β-Si3N4(0001) surface without terminating groups, etch step *NH + HCl(g) → Cl (on 1 Si) + *NH-H (HCl splitting its H-Cl bond; once the site has reacted with 1 HCl), simulation box with 1.50 nm² in-plane area; HSE06-D3(BJ)//r²SCAN+rVV10 (remark: the surface is metastable, as it has a lower form); calculated gap of the thin slab with its surface states (before the step) 3.69 eV; highest occupied level of the slab (before the step, relative to vacuum) -6.71 eV; lowest unoccupied level of the slab (before the step, relative to vacuum) -3.02 eV; calculated gap of the thin slab with its surface states (with the products adsorbed) 3.49 eV
amorphous InGaZnO4, Zn atom (bonded to 5 O; 3.98 Å from the defect) at an O vacancy holding two H (charge 0; as two H on metals; the missing O was bonded to 2 In and 1 Ga; nearest metals In at 2.0 Å, Ga at 2.0 Å, In at 2.9 Å, Ga at 3.6 Å and Ga at 3.9 Å); r²SCAN (remark: not checked against measurements; a learned potential made the glass; includes a lasting rearrangement of the glass; with the core hole its sign may differ); initial-state Zn 1s binding-energy shift (relative to its element's mean in the defect-free film) 0.24 eV; initial-state Zn 1s binding-energy shift (relative to the same atom without the defect) 0.20 eV
tantalum(IV) carbide in Fm-3m, No. 225, cleavage along the (110) plane, separated between two adjacent mixed Ta–C layers, originally 1.58 Å apart; RPBE on rescaled r²SCAN geometries (remark: not checked against measurements; may be of another magnetic state; may depend on the slab's thickness); relaxed work of separation (both faces together, in the 1×1 cell) 5.99 J/m²
transition state in the aqueous cleavage of the Ti-O bond of TiF3-OTi(OH)3 (a cluster model of TiO2) by water, 3 further explicit waters, in pure water, hydrolysis; at this point: Ti-O breaks; ωB97M-V/SMD//B3LYP-D4; Ti-O Wiberg bond order (bond to the leaving group) 0.05; intrinsic atomic orbital charge on the central Ti 1.62 e; intrinsic atomic orbital charge on the leaving O -0.78 e
wet-etch step in which aqueous F⁻ breaks the V-O bond of the V2O5 cluster model VO(OH)2-OVO(OH)2, 3 extra explicit H2O, [etchant] = 1 M, incoming ligand coordinates to the metal first; ωB97M-V/C-PCM//B3LYP-D4 (remark: this method missed its lab check; in ωB97M-V/SMD it lies below a neighboring minimum, so is no barrier from that side; includes the metal's uptake of water; the metal may hold too few waters; forms with a further bridge, which can be much lower, were left out); Gibbs energy of the second transition state relative to the separated reactants (2 H transfers, 25 °C) 4.1 kJ/mol
Mo(PF3)6 on the (110) surface of molybdenum precovered with 6.8 oxygen atoms per nm², slab area 1.75 × 10⁻¹⁴ cm² per cell; rev-vdW-DF2; net Bader charge on the adsorbate -0.07 e; work function change on adsorption -0.15 eV; highest harmonic wavenumber of the adsorbate 911 cm-1
gaseous BMe(NH2)2, name: diamino(methyl)borane; r²SCAN-D4//ωB97X-D3(BJ) (remark: not checked against measurements); adiabatic ionization energy 8.74 eV
an isolated pair of neutral Y and Cd atoms, lowest electronic state found, spin-unrestricted; scalar-relativistic Hartree-Fock (remark: unlike r2SCAN's); net number of unpaired spins (0.3 Å apart) 3; net number of unpaired spins (0.45 Å apart) 5; net number of unpaired spins (0.5 Å apart) 5
m-ZrO2 (space group P21/c) with uncompensated oxygen vacancies at 6.25% of oxygen sites, no applied stress or strain, modeled with a Zr32O60 cell; r²SCAN+rVV10; density 5.778 g/cm³; effective polar phonon frequency 359 cm-1
a-InGaZnO (In:Ga:Zn = 3:2:1), Ga atom (bonded to 5 O; 3.68 Å from the defect) at interstitial H (charge -1; as H on metal; nearest metals In at 1.9 Å, In at 1.9 Å, Zn at 2.7 Å, In at 3.2 Å and In at 3.3 Å); HSE06 on r²SCAN geometries (remark: such values missed their lab check; a learned potential made the glass; usually not the lowest form at this charge); quadrupole coupling C_Q of ⁷¹Ga -16.7 MHz
H2O adsorbed on H-terminated 4H-SiC(000-1), with one H on each top C atom, undissociated, 1.02 molecules/nm²; RPBE-D3//r²SCAN+rVV10 (remark: not checked against measurements); adsorption energy (negative if bound) -0.17 eV
baddeleyite-type hafnium(IV) oxide, Ru_Hf center, charge -1, spin 1/2, about C1 symmetry, nucleus: Hf with 7 O at 2.04 to 2.24 Å, 3.15 Å from the atom with the most spin; DD-PBE0 on HSE06 geometries (remark: hardly checked against measurements for such a metal; the isotropic part lacks core polarization); isotropic ¹⁷⁷Hf hyperfine coupling a 17.8 MHz; axial ¹⁷⁷Hf hyperfine coupling b (A∥ = a + 2b) 0.55 MHz